DFT results

PBEsol run on Y₈Ge₃PS₄ (space group R3̄m, No. 166), Geᵢ⁰, 32 atoms per supercell finished: electronic density of states near the Fermi level (within about 0.4 eV) = 0.275 states/eV per atom
BLYP run on Y₅Co₂Pt intermetallic (space group Fmmm, No. 69) finished: electronic density of states near the Fermi level (within about 0.4 eV) = 0.934 states/eV per atom
r2SCAN run on Hf₂FeIr intermetallic (space group P4/mmm, No. 123), V_Fe⁰, 32-atom supercell, elemental reference states finished: ΔE_f = 0.8 eV
r2SCAN run on magnesium copper aluminum germanide Mg₃CuAl₃Ge₂ (space group P31m, No. 157), Bi_Ge, 1/6 substitution finished: electronic density of states near the Fermi level (within about 0.4 eV) = 0.251 states/eV per atom